Formula	Space group	System	Functional	Result
YAuSTe	R-3m	on the lattice of LaAuSTe	SG4	density of states within about 0.2 eV of the Fermi energy 0.025 states/eV per atom
Co3IrGe4	C2/m	-	MVS	density of states within about 0.2 eV of the Fermi energy 0.514 states/eV per atom
W	Im-3m	-	PBEsol	density of states within about 0.2 eV of the Fermi energy 0.461 states/eV per atom; mean magnitude of the group velocity on the Fermi surface 8.063 10⁵ m/s
Rh₈Ge	I4/mmm, no. 139	-1.5% biaxial strain parallel to (110)	HISS	density of states within about 0.2 eV of the Fermi energy 0.855 states/eV per atom
NbMnPd₆	P4/mmm, no. 123	-	LDA	density of states within about 0.2 eV of the Fermi energy 0.348 states/eV per atom; electron spin polarization in an energy window around E_F 39.57 %; highest spin magnetic moment among all atomic sites 3.817 μB
MnPt4CoNi3	Imm2	+3% biaxial strain in the (001) plane	PBEsol	density of states within about 0.2 eV of the Fermi energy 1.126 states/eV per atom; electron spin polarization in an energy window around E_F -36.40 %; highest spin magnetic moment among all atomic sites 3.349 μB; strain energy 27.90 meV per atom; mean biaxial stress (tension positive) 11.17 GPa
SrGa₆	P4/mmm, no. 123	-	HSE06	density of states within about 0.2 eV of the Fermi energy 0.264 states/eV per atom
Au3In2	R-3m	-	r2SCAN	density of states within about 0.2 eV of the Fermi energy 0.320 states/eV per atom; E − E(P3̄m1) 55.76 meV per atom
Ag₂PdSe₂	Immm, no. 71	-	r2SCAN	density of states within about 0.2 eV of the Fermi energy 0.383 states/eV per atom
GaSb₄P₂As₃	R3m, no. 160	-	vdW-DF2	density of states within about 0.2 eV of the Fermi energy 0.136 states/eV per atom
LaNiAl	P6̄m2, no. 187	-	rSCAN	density of states within about 0.2 eV of the Fermi energy 0.859 states/eV per atom; mean magnitude of the group velocity on the Fermi surface 3.875 10⁵ m/s
CuPtCo₂O₄	P2/m, no. 10	-	TM	density of states within about 0.2 eV of the Fermi energy 0.278 states/eV per atom
SbGa₃N₂P₂	P3m1, no. 156	at the lattice parameters of SbAl₃N₂P₂	HSE06	density of states within about 0.2 eV of the Fermi energy 0.146 states/eV per atom
TiMn₂S₆	C2/m, no. 12	2 GPa	r2SCAN+rVV10	density of states within about 0.2 eV of the Fermi energy 0.062 states/eV per atom; electron spin polarization in an energy window around E_F 5.95 %; highest spin magnetic moment among all atomic sites 3.080 μB
IrCuAl₂	Cmme, no. 67	1.5 GPa	PBEsol	density of states within about 0.2 eV of the Fermi energy 0.081 states/eV per atom
K₂MgCoH₆	P3̄m1, no. 164	-	rev-vdW-DF2+SOC	density of states within about 0.2 eV of the Fermi energy 0.305 states/eV per atom